Simulation summary

Pb4Cd2Se5Te (space group P-3m1), (10-10) surface, 11.0 Å film; optB88-vdW; conduction band minimum below the vacuum level 4.54 eV